According to a calculation of effective masses (r2SCAN on HSE06+D3's structure, without spin-orbit coupling), Hg2SeBr2 (I-4m2) has a minimum eigenvalue of the hole effective-mass tensor of 0.72 m_0, an effective hole mass m_h* along the direction of largest mass of 1.41 m_0, a separation ΔE between the top valence band and the next lower band at the hole band edge of 0.00 eV, a smallest vertical gap to the next band up among states near the conduction band edge of 2.73 eV and a minimum VB1–VB2 splitting over states near the VBM of 0.00 eV.
According to a calculation of effective masses (r2SCAN on HSE06's structure, without spin-orbit coupling), rhombohedral LuMg2TaO6 (R3, No. 146) has a minimum eigenvalue of the hole effective-mass tensor of 2.97 m_0, an effective hole mass m_h* along the direction of largest mass of 3.27 m_0, a separation ΔE between the top valence band and the next lower band at the hole band edge of 0.22 eV, a smallest vertical gap to the next band up among states near the conduction band edge of 0.01 eV and a minimum VB1–VB2 splitting over states near the VBM of 0.00 eV.
At the a calculation of effective masses (r2SCAN on HSE06's structure, without spin-orbit coupling) level, Sr2ZnTeO6 (Fm-3m) shows a minimum eigenvalue of the hole effective-mass tensor of 2.06 m_0, an effective hole mass m_h* along the direction of largest mass of 2.06 m_0, a separation ΔE between the top valence band and the next lower band at the hole band edge of 0.00 eV, a smallest vertical gap to the next band up among states near the conduction band edge of 3.79 eV and a minimum VB1–VB2 splitting over states near the VBM of 0.00 eV.
At the a calculation of effective masses (r2SCAN on HSE06+D3's structure, without spin-orbit coupling) level, rhombohedral WMo2Te6 (R3m, No. 160) shows a minimum eigenvalue of the hole effective-mass tensor of 1.44 m_0, a separation ΔE between the top valence band and the next lower band at the hole band edge of 0.21 eV, a smallest vertical gap to the next band up among states near the conduction band edge of 0.28 eV and a minimum VB1–VB2 splitting over states near the VBM of 0.09 eV.
At the a calculation of effective masses (r2SCAN on HSE06's structure, without spin-orbit coupling) level, double perovskite Ba2InNbO6 shows a minimum eigenvalue of the hole effective-mass tensor of 2.13 m_0, an effective hole mass m_h* along the direction of largest mass of 2.13 m_0, a separation ΔE between the top valence band and the next lower band at the hole band edge of 0.00 eV, a smallest vertical gap to the next band up among states near the conduction band edge of 0.20 eV, a minimum VB1–VB2 splitting over states near the VBM of 0.00 eV and a mean m* of the heavier charge carrier (r²SCAN) of 2.43 m_0.
At the a calculation of effective masses (r2SCAN on HSE06's structure, without spin-orbit coupling) level, SnGe2O6 (C2/m) shows a minimum eigenvalue of the hole effective-mass tensor of 1.94 m_0, an effective hole mass m_h* along the direction of largest mass of 5.39 m_0, a separation ΔE between the top valence band and the next lower band at the hole band edge of 0.57 eV, a minimum vertical separation between the two lowest conduction bands near the CBM (r2SCAN) of 2.84 eV and a minimum VB1–VB2 splitting over states near the VBM of 0.19 eV.
According to a calculation of effective masses (r2SCAN on HSE06's structure, without spin-orbit coupling), zinc-blende InP (F-43m, No. 216) has a minimum eigenvalue of the hole effective-mass tensor of 0.48 m_0, an effective hole mass m_h* along the direction of largest mass of 0.48 m_0, a separation ΔE between the top valence band and the next lower band at the hole band edge of 0.00 eV, a smallest vertical gap to the next band up among states near the conduction band edge of 3.23 eV, a minimum VB1–VB2 splitting over states near the VBM of 0.00 eV and a mean m* of the heavier charge carrier (r²SCAN) of 0.48 m_0. Experiment gives it a hole mass of 0.4 m_e (sphalerite).
According to a calculation of effective masses (r2SCAN on HSE06+D3's structure, without spin-orbit coupling), orthorhombic NaCaSb (Pnma, No. 62) has a minimum eigenvalue of the hole effective-mass tensor of 0.27 m_0, an effective hole mass m_h* along the direction of largest mass of 1.16 m_0, a separation ΔE between the top valence band and the next lower band at the hole band edge of 0.08 eV, a smallest vertical gap to the next band up among states near the conduction band edge of 0.00 eV, a minimum VB1–VB2 splitting over states near the VBM of 0.02 eV and a mean m* of the heavier charge carrier (r²SCAN) of 0.68 m_0.